* clean (110) surface of molybdenum, band of the umbrella of CH3 bonded to Mo and Si (mixed with the antisymmetric deformation of CH3 bonded to Mo and Si; 2 modes per cell) at the reacting site before the step F* + SiMe3* → SiMe3F (earlier: SiMe3F dissociates at its bond to F), 1.1 nm² cell: GGA-PBEsol (remark: not checked against measurements) per-cell infrared absorption intensity for light polarized normal to the surface 5.1 km/mol
* W2N (ditungsten nitride) (#141), unsupported (001) film with a thickness of 0.79 nm, made, 12 atomic layers, both faces W-terminated and cut 0.14 Å above the next N layer, 300 K, current along the more conductive in-plane <100> axis, by projection on atomic spheres: r²SCAN ballistic conductance projected onto layer 1 from the top (W), normalised to the total 13.2 %, ballistic conductance projected onto layer 2 from the top (N), normalised to the total 1.1 %, ballistic conductance projected onto layer 3 from the top (W), normalised to the total 13.5 %, ballistic conductance projected onto layer 4 from the top (W), normalised to the total 6.6 %, ballistic conductance projected onto layer 5 from the top (N), normalised to the total 1.8 %, ballistic conductance projected onto layer 6 from the top (W), normalised to the total 13.9 %
* F2 on 1 ML Cl-capped Si(111) (one Cl atop each top Si), coverage 0.87 per nm², reacted: split into 2 × F (on Si), 1 F-F bond opened: ωB97M-V//r2SCAN+rVV10 (remark: not checked against measurements; other products may be lower) ΔE_ads, reactive, from the gas phase (exothermic < 0) -6.30 eV
* rhombohedral LaAlO3 (R-3c), Ca on La's site next to interstitial H, charge 0, C1 symmetry, atom: the defect's H, with 1 O, 1 Ca and 1 La as neighbours: r²SCAN highest single-atom vibrational wavenumber with all other atoms frozen 3114 cm-1, ν̃_E (intermediate-stiffness axis, all other atoms fixed) 1087 cm-1, lowest principal Einstein frequency of the atom with the rest of the lattice held fixed 991 cm-1
* reaction Ni(CH3CH(CH2)CH3)(tmeda)Cl* → Ni(CH3C(CH2)CH3)(tmeda)Cl* + H* on Al-terminated Ni2Al3(10-11), tmeda: tetramethylethylenediamine: RPBE//rev-vdW-DF2 (remark: this method puts whole depositions too far uphill; a pose with a barely broken bond is lower) reaction energy at infinite separation of the adsorbed species -0.32 eV
* Sn5 on S-deficient monolayer MoS2 (freestanding, one S vacancy per 16 top S sites), lowest form found, unreacted with the surface: rev-vdW-DF2 (remark: the same calculation in r2SCAN+rVV10 missed its lab check; each separated part has a vacancy of its own; the program warned about an electronic state) energy to remove one atom from the cluster as an isolated adatom 0.19 eV
* a single Ru adatom at an A step (with a square microfacet), with Ge in every third site of its edge, of Ru(0001): r2SCAN+rVV10 (remark: this method missed its lab check on barriers; the program warned about an electronic state; functionals disagree on its spin; the slab's magnetism may be an artefact; the added element's arrangement is assumed) step-down diffusion barrier via atomic exchange, relative to the upper-edge site 0.495 eV
* homogeneous gas-phase protolytic reaction between TiF4 and CH3SH producing Ti(CH3S)F3 and HF: ωB97M-V//ωB97X-D3(BJ) (remark: this method missed its lab check on transition metals' reaction enthalpies) reaction enthalpy ΔHr (298 K) 84.2 kJ mol⁻¹, ΔG_rxn (100 °C, 1 bar) 83.4 kJ mol⁻¹, ΔG_rxn (200 °C, 1 bar) 83.7 kJ mol⁻¹, ΔG_rxn (300 °C, 1 bar) 84.0 kJ mol⁻¹, ΔG_rxn (400 °C, 1 bar) 84.3 kJ mol⁻¹
* β-Si3N4 (P63/m), interstitial Rh, charge +2, spin 1/2, about Ci symmetry, nucleus: Rh with 6 N at 2.29 to 2.49 Å, part of the defect and with the most spin: PBEsol on HSE06 geometries (remark: transition-metal guests' couplings missed their lab check; the orbital term is left out, and may be large) Fermi contact hyperfine coupling of ¹⁰³Rh 22.8 MHz, anisotropic ¹⁰³Rh hyperfine constant b (A∥ = a + 2b) -19.7 MHz
* β-Ga2O3 (C2/m), Na on Ga's site, on the Ga site with 6 O neighbours at a mean 2.00 Å, net spin 0 μB at charge 0 and 1 μB at charge -1: r²SCAN (remark: the spin is unsure; one vibration describes it poorly; the host also self-traps holes; from an extrapolated curve; such barriers missed their lab check, and real ones can be far lower) classical hole capture barrier at charge -1 from the configuration coordinate diagram 0.10 eV
* amorphous In-Ga oxide (In:Ga = 1:2), O atom (bonded to 1 In and 2 Ga; 3.38 Å from the defect) at an O vacancy (charge 0; the missing O was bonded to 2 In and 1 Ga; nearest metals Ga at 1.4 Å, In at 2.1 Å, In at 2.5 Å, Ga at 2.9 Å and Ga at 3.3 Å): r²SCAN (remark: such values missed their lab check; a learned potential made the glass; the sign means little, as η is near 1) ¹⁷O C_Q 5.22 MHz, quadrupole asymmetry parameter η 0.92
* fluorinated m-HfO2(-111) at a coverage of 18.3 F atoms nm⁻², Mo atom (bonded to 6 F) of intact adsorbed MoF6, coverage 0.76 per nm²: r2SCAN on r2SCAN+rVV10 geometries (remark: the surface is metastable, as it has a lower form; a bond of the surface opens; less sure, as electrons probably drifted into a level that the hole pulls down) Mo Bader charge (core-hole state, incl. hole charge) 2.88 e, Bader electron gain ΔN of the adsorbate in response to core ionization (overestimates the transferred charge) 0.54
* BiSbTe3 (#10), interstitial Ag, an ordered alloy: HSE (remark: a lower state may be missing; this method missed its lab check) highest stable charge q 1 e, lowest stable net charge 0.00 e
* amorphous Ga-Zn-O with Ga:Zn = 1:5, O atom (of a hydroxyl; neighbours Zn at 2.06 Å (which has 4 O), Zn at 2.14 Å (5 O), Ga at 2.15 Å (5 O); H at 0.970 Å; 0.97 Å from the defect) at interstitial H (charge +1; as a hydroxyl; nearest metals Zn at 2.5 Å, Zn at 2.5 Å, Ga at 2.7 Å, Zn at 2.9 Å and Zn at 3.3 Å): HSE06 ΔSCF on r2SCAN geometries (remark: a learned potential made the glass; without the cell's charged background, about 0.2 eV higher per unit of positive charge) XPS chemical shift ΔEb of the O 1s level relative to its mean in the defect-free film 2.33 eV
* Si-Si back-bond oxidation of edge SiH(OH)-Si on an H-saturated Si10 cluster mimicking a (100) silicon face, by peroxyacetic acid and HF in water, 3 further explicit waters, etchant at 1 mol/L, its parts already together, multistep oxidation: ωB97M-V/C-PCM//B3LYP-D4 (remark: this method missed its lab check) Gibbs free energy of the reactant complex relative to the separated reactants at 25 °C 29.6 kJ mol⁻¹, first transition-state free energy with respect to infinitely separated reactants (silicon–oxygen bond formation and hydrogen transfer, 25 °C) 81.9 kJ mol⁻¹, ΔG(separated reactants → intermediate adduct) at 25 °C 75.3 kJ mol⁻¹, ΔG‡ of TS2 measured from the separated reactants at 25 °C (Si–O formation with Si–Si and O–O scission) 86.2 kJ mol⁻¹, product-complex free energy at 25 °C, referenced to the free reactants -478.2 kJ mol⁻¹
* anatase (titanium dioxide), Cr replacing Ti, net spin 1 μB at charge +1 and 2 μB at charge 0: DD-r2SCAN (remark: such values missed their lab check) Franck–Condon energy EFC in final charge state +1, from the ground-state geometry of initial charge state 0 1.01 eV, S (q = +1, from the q = 0 geometry) 22, accepting-mode phonon energy ħΩ for charge state +1, along the +1/0 configuration coordinate 39 meV, Franck–Condon energy EFC in final charge state 0, from the ground-state geometry of initial charge state +1 1.26 eV, S (q = 0, from the q = +1 geometry) 28, accepting-mode phonon energy ħΩ for charge state 0, along the +1/0 configuration coordinate 40 meV
* a-InGaZnO (In:Ga:Zn = 1:2:1), O atom (bonded to 1 In, 1 Ga and 2 Zn at 1.97 to 2.22 Å), defect-free, quenched sample 8: HSE06 on r2SCAN geometries (remark: such values missed their lab check; a learned potential made the glass) ¹⁷O C_Q 2.55 MHz
* hydroxylated alpha-Al2O3 (0001) surface with 15.3 bridging OH groups per square nanometre, reaction O-H* + TaCl5 → O-TaCl4* + HCl (first ligand exchange), 1.37 nm² cell: HSE06-D3(BJ)//r2SCAN+rVV10 (remark: r2SCAN+rVV10 missed its lab check on barriers; a lower path may exist; the path ends above the lowest product, and the step's own rise may be far lower) max(Ej − Ei) over all states i and later states j of the reaction path, including the desorbed state 0.90 eV
* RhAl (rhodium aluminide) (#221), Ag diffusing by the vacancy mechanism, on Rh's site, paired with a vacancy of Rh: r²SCAN Bader charge of Ag in the lowest-energy configuration -1.06 e, μ(Ag) in the lowest-energy state 0 μB, relaxation volume in the lowest-energy state 0.8 Å3, minimum Ag-Al distance in the ground state 2.64 Å, minimum Ag-Rh distance in the ground state 2.96 Å
* gas-phase reaction RuH2(PF3)4 → RuH2(PF3)3 + PF3: ωB97M-V//PBE0-D3(BJ) (remark: this method missed its lab check) ΔGr at 700 K and 1 bar 51 kJ mol⁻¹
* reactant-side complex of the gas-phase abstraction Mo(N(CH3)2)4 + CH3 = Mo(CH3NCH2)(N(CH3)2)3 + CH4, doublet: r2SCAN-D4//ωB97X-D3(BJ) (remark: not checked against measurements) relative enthalpy at 298 K (vs. separated reactants) -122.4 kJ mol⁻¹
* monoclinic zirconia (#14), Cl-Sr pair (Cl_{O}–Sr_{Zr}), charge -2, spin 1/2, on the O site with 3 Zr at a mean 2.09 Å, about C1 symmetry, nucleus: Zr with 7 O at 2.05 to 2.27 Å, 5.57 Å from the atom with the most spin: r2SCAN on HSE06 geometries (remark: hardly checked against measurements for such a metal; the orbital term is left out, and may be large; the isotropic part lacks core polarization; in a test radical the isotropic part was over 25% off the all-electron value) anisotropic component (A∥ − A_iso)/2 of the ⁹¹Zr hyperfine tensor 0.34 MHz
* Zr substituting for one Rh atom 2.2 Å beneath the stepped Rh(211) surface: BEEF-vdW on rescaled rev-vdW-DF2 geometries (remark: the same calculation in rev-vdW-DF2 missed its lab check on pure metals) substitutional energy of Zr at the Rh site (μ_Zr and μ_Rh from the pure solids) -2.57 eV, impurity segregation energy, E(this site) − E(same site type 4.5 Å deep) -0.54 eV
* OH-terminated α-cristobalite SiO2(101) with 4.9 single Si-OH groups per nm², band of the O-H stretch of hydrogen-bonded OH bonded to Si (one mode per cell) at the reacting site after the step B-O-H* + HfCl4 → B-O-HfCl3* + HCl (earlier: BCl3 binds at O-H and loses Cl as HCl, then H2O replaces the grafted group's Cl with OH, releasing HCl (twice)), 1.6 nm² cell: r2SCAN+rVV10 (remark: such values missed their lab check in r2SCAN+rVV10; the product may have lower forms; rough for a hydrogen-bonded group) anharmonic wavenumber estimated from a Morse potential 3116 cm-1